compound  symmetry  case  theory  electronic DOS in a window of about ±0.4 eV centered on the Fermi energy [states/eV per atom]
A15 Mo3Al  Pm-3n  Bi substitutional on Al, 1 out of 8  HISS  0.380